alpha-aluminum(III) oxide [R-3c, rhombohedral], Zn(Al)–Ge(Al) center, charge +1, spin 1/2, about C1 symmetry, nucleus: O with 3 Al at 1.85 to 1.95 Å and 1 Zn at 1.93 Å, 2.7 Å from the atom with the most spin by r2SCAN on HSE06 geometries => ¹⁷O quadrupolar coupling constant CQ -3.65 MHz, integrated spin magnetization in the atom's Voronoi volume 0.142 electrons
monoclinic hafnium(IV) oxide, Pb(Hf), charge +1, spin 1/2, about C1 symmetry, nucleus: O with 3 Hf at 2.04 to 2.16 Å, 2.66 Å from the atom with the most spin by DD-PBE0 on HSE06 geometries (remark: the sign means little, as η is near 1) => ¹⁷O quadrupolar coupling constant CQ 1.06 MHz